First-principles data

VSe2 (P-3m1) | PBE+D3(BJ) (remark: not the ground state) | lowest optical phonon at the zone centre (negative if imaginary) 147.8 cm⁻¹
monoclinic Hg3Cd3SeTe5 (Cm) | PET-OMat-S (machine-learned potential) | lowest optical phonon at the zone centre (negative if imaginary) 20.03 cm⁻¹
rhombohedral Rh2O3 (R-3c), (0001) in-plane biaxial strain of +1% | DFT (PBE) | lowest optical phonon at the zone centre (negative if imaginary) 186.6 cm⁻¹
monoclinic SnCo3Nb3GeSi2 (Pm) | PET-OMat-S (machine-learned potential) | lowest optical phonon at the zone centre (negative if imaginary) 85.75 cm⁻¹
AlCu (P-6m2), +1.6% biaxial strain in the (0001) plane | vdW-DF2 | lowest optical phonon at the zone centre (negative if imaginary) 156.9 cm⁻¹
Sb2Te3, sheet, +3% biaxial strain in its plane | MACE-MPA-0+D3(BJ) (machine-learned potential) | lowest optical phonon at the zone centre (negative if imaginary) 49.12 cm⁻¹
monoclinic Ga3AsP2O12 (C2), (100) biaxial strain, ε∥ = +1.6%, ε⊥ = 0 | DFT (PBEsol) | lowest optical phonon at the zone centre (negative if imaginary) 45.01 cm⁻¹ | mean electronic relative permittivity 2.840 | long-wavelength refractive index (mean over directions) 1.685
Nb2AsP (Imm2), -1% biaxial strain in the (001) plane | PET-OMAD-S (machine-learned potential) | lowest optical phonon at the zone centre (negative if imaginary) 151.3 cm⁻¹
Sn3Si5 (Amm2) | DFT (PBEsol) | lowest optical phonon at the zone centre (negative if imaginary) 15.81 cm⁻¹
tetragonal TiCu2Co (P4mm) | PET-OMat-S (machine-learned potential) | lowest optical phonon at the zone centre (negative if imaginary) 151.9 cm⁻¹
monoclinic Ta2SbVO10 (Pm) | MACE-MPA-0 (machine-learned potential) | lowest optical phonon at the zone centre (negative if imaginary) -560.7 cm⁻¹
AgNO3 (R-3c) | DFT (PBE) | lowest optical phonon at the zone centre (negative if imaginary) 34.47 cm⁻¹ | mean electronic relative permittivity 3.620 | long-wavelength refractive index (mean over directions) 1.903 [lab value: AgNO3 (Pbca): refractive index 1.744 (293 K)]
hexagonal ordered W0.5Mo0.5Se2 (P-6m2), (0001) in-plane biaxial strain of +1.5% | PET-OMAD-S+D3(BJ) (machine-learned potential) | lowest optical phonon at the zone centre (negative if imaginary) 31.52 cm⁻¹
double perovskite BiCuCs2Cl6 | DFT (PBEsol) | lowest optical phonon at the zone centre (negative if imaginary) 44.32 cm⁻¹
tetragonal ordered Sc0.5In0.5N (P4/mmm), uniaxial [100] strain of -0.5% | DFT (PBEsol) | lowest optical phonon at the zone centre (negative if imaginary) 151.3 cm⁻¹
tetragonal TiCa2GeP4 (I-4) | PET-OMAD-S (machine-learned potential) | lowest optical phonon at the zone centre (negative if imaginary) 71.87 cm⁻¹
cubic NbAu3Se4 (P-43m) | DFT (PBEsol) | lowest optical phonon at the zone centre (negative if imaginary) 27.24 cm⁻¹
rhombohedral Ga2CS (R3m) | r2SCAN+D3(BJ) | lowest optical phonon at the zone centre (negative if imaginary) 104.1 cm⁻¹
gamma-AgI, (001) in-plane biaxial strain of +1.5% | DFT (PBE) | lowest optical phonon at the zone centre (negative if imaginary) 85.54 cm⁻¹ | mean electronic relative permittivity 5.101 | long-wavelength refractive index (mean over directions) 2.258 [lab value: unstrained AgI (sphalerite, F-43m): refractive index 2.22 (at 589 nm); unstrained AgI (zinc blende, F-43m): electronic permittivity 4.72]
CsRb3Cl2Br2 (I4/mmm) | DFT-LDA | lowest optical phonon at the zone centre (negative if imaginary) 29.86 cm⁻¹
MoSSe, ultrathin sheet, with the lattice vectors of GeSSe | DFT (PBE) | lowest optical phonon at the zone centre (negative if imaginary) 80.33 cm⁻¹
A-type Y2O3 (P-3m1), (10-10) in-plane biaxial strain of +1% | CHGNet 0.3.0 (machine-learned potential) | lowest optical phonon at the zone centre (negative if imaginary) 114.1 cm⁻¹
cubic SnPbBa2O6 (Fm-3m) | DFT (PBE) | lowest optical phonon at the zone centre (negative if imaginary) -136.4 cm⁻¹
tetragonal Co2Fe3V3 (P-4m2) | PET-OMat-S (machine-learned potential) | lowest optical phonon at the zone centre (negative if imaginary) 146.7 cm⁻¹
CdCl2 (R-3m) | PBE+D3(BJ) | lowest optical phonon at the zone centre (negative if imaginary) 127.3 cm⁻¹
NbF5 (I4/m), on the lattice of BiF5 | r2SCAN+D3(BJ) | lowest optical phonon at the zone centre (negative if imaginary) -230.5 cm⁻¹ | mean electronic relative permittivity 2.373 | long-wavelength refractive index (mean over directions) 1.540 | birefringence (extraordinary less ordinary index) 0.003
L10 PdPt, (001) biaxial strain, ε∥ = -1.5%, ε⊥ = 0 | MACE-MPA-0 (machine-learned potential) | lowest optical phonon at the zone centre (negative if imaginary) 134.1 cm⁻¹
monoclinic Hf5Sr (P2/m) | PET-OMAD-S (machine-learned potential) | lowest optical phonon at the zone centre (negative if imaginary) 40.77 cm⁻¹
Hf4S5Se2Te (Cm) | PET-OMat-S (machine-learned potential) | lowest optical phonon at the zone centre (negative if imaginary) 45.41 cm⁻¹
anti-CdCl2-type Cs2O (R-3m) | r2SCAN+D3(BJ) | lowest optical phonon at the zone centre (negative if imaginary) 53.08 cm⁻¹ | mean electronic relative permittivity 4.073 | long-wavelength refractive index (mean over directions) 2.018
trigonal ordered Cd0.25Hg0.25Zn0.5S (P3m1) | MACE-MPA-0 (machine-learned potential) | lowest optical phonon at the zone centre (negative if imaginary) 31.96 cm⁻¹
monoclinic IrTaO4 (P21/c) | MACE-MPA-0 (machine-learned potential) | lowest optical phonon at the zone centre (negative if imaginary) -77.19 cm⁻¹